Computed values

| compound | case | functional | remark | thickness-extensional coupling factor squared, k_t² [%] |
|---|---|---|---|---|
| wurtzite ZnS with Mg on 16.7% of the cation sites | stress-free, one quasi-random Zn40Mg8S48 cell | r²SCAN | not checked against measurements | 0.6 |
| Cd-doped wurtzite ZnO with Cd on 8.33% of cation sites | film orientation (0001), +2% biaxial strain, Zn44Cd4O48 simulation cell, one quasi-random structure | GGA-PBEsol | not checked against measurements; the gap is narrow, which makes responses unsure | 12.4 |
| (Be, Hf)-codoped w-GaN with Be on 4.17% and Hf on 4.17% of cation sites | stress-free, Ga44Be2Hf2N48 SQS supercell, one configuration | r2SCAN+rVV10 | not checked against measurements | 1.9 |